{"formula": "aluminum nitride", "case": "vacancy–Mg complex (V_Al–Mg_Al), net spin 3 μB at charge -1 and 2 μB at charge -2", "xc": "r2SCAN", "remark": "the spin is unsure; the pair isn't bound at some charges; such values missed their lab check", "photoluminescence linewidth at 0 K for recombination of a conduction-band electron with the defect in charge state -1 [eV]": 0.46, "full width at half maximum of the emission band at 0 K for hole capture at charge -2 [eV]": 0.47}
{"formula": "W(110), with half a layer of O in threefold hollows (2×1)", "case": "surface W atom (bonded to 10 W, and to Cl and Hf of the adsorbate; 1.1 Å below the adsorbate-free surface's top heavy atom) beside the adsorbed product of the step HfCl4 → HfCl3* + Cl*, coverage 0.88 per nm²", "xc": "r2SCAN on r2SCAN+rVV10 geometries", "remark": "the product may have lower forms", "ground-state Bader charge of W [e]": 0.17, "Bader charge on W in the core-hole state, including the charge of the hole [e]": -0.39}
{"formula": "gallium arsenide", "case": "Si–O complex (Si_As–O_As), charge 0, Cs symmetry, atom: the defect's O, with 3 Ga as neighbours", "xc": "r2SCAN", "Einstein frequency along the stiffest axis (all other atoms fixed) [cm⁻¹]": 379, "single-atom vibrational frequency along the axis of intermediate stiffness with all other atoms frozen [cm⁻¹]": 375, "Einstein-oscillator wavenumber ν̃_E for one atom vibrating along its axis of smallest force constant in an otherwise rigid lattice [cm⁻¹]": 251}
{"formula": "gallium nitride", "case": "Ag substitutional on Ga, charge 0, spin 1, about Cs symmetry, nucleus: Ga with 4 N at 1.92 to 1.96 Å, 3.86 Å from the atom with the most spin, mean of 2 alike", "xc": "HSE06", "remark": "the isotropic part lacks core polarization", "smallest-magnitude principal value of the ⁶⁹Ga hyperfine tensor [MHz]": -9.34, "⁶⁹Ga A-tensor eigenvalue of intermediate magnitude [MHz]": -12.7, "⁶⁹Ga A-tensor eigenvalue of largest magnitude [MHz]": -13.3}